{"formula": "(1 0 0)-oriented orthorhombic Ni2GaSb surface", "sg": "Pmn21, No. 31", "case": "5.4 Å thick", "xc": "PBEsol", "specific surface energy [J m-2]": 1.40}
{"formula": "cubic Na2CdPb", "sg": "F-43m, No. 216", "case": "Bi_Cd defect, 1/8 substitution", "xc": "LDA", "remark": "doubtful: it includes the strain energy of another functional's geometry", "substitutional energy [eV]": 0.30}
{"formula": "(0 1 0)-oriented monoclinic Sn2PbSi surface", "sg": "P21/m, No. 11", "case": "6.7 Å thick", "xc": "LDA", "DOS within ~0.2 eV of EF [states/eV per atom]": 0.393}
{"formula": "Hf2MoWO10", "sg": "Cm", "xc": "CHGNet 0.3.0 (machine-learned potential)", "highest zone-center phonon frequency of the computed cell [cm⁻¹]": 910.1, "ΔH_mix relative to HfMoO5 (Pm) and HfWO5 (Pm) [meV per atom]": -1.603}